Computed values

strontium gallium oxide (SrGa2O4) [Pnma]
functional: r2SCAN meta-GGA
v_sat (textbook estimate): 1.66 10⁵ m/s